{"formula": "gaseous MoO2(N(CH3)2)I", "xc": "ωB97X-D3(BJ)", "dipole moment [D]": 4.99}